Simulation summary

Task: estimate the r2SCAN result for tetragonal CmFeAsO (space group P4/nmm).
Answer: sizes of spin moments (with spin-orbit coupling, Cm) 6.14 μB and sizes of spin moments (with spin-orbit coupling, Fe) 2.86 μB